{"compound": "CuSnO2", "space_group": "P63/mmc", "method": "DFT-r2SCAN", "enthalpy of formation [eV per atom]": -0.7}
{"compound": "PdSrZn3", "space_group": "I4mm, tetragonal", "method": "DFT-r2SCAN", "enthalpy of formation [eV per atom]": -0.4}